Computed values

Formula	Symmetry	System	Theory	Remark	Density of states within about 0.2 eV of the Fermi energy [states/eV per atom]
ordered W0.5Mo0.5Ge0.5Si1.5(010) surface	Amm2	t_film = 9.2 Å	PBEsol	doubtful	0.524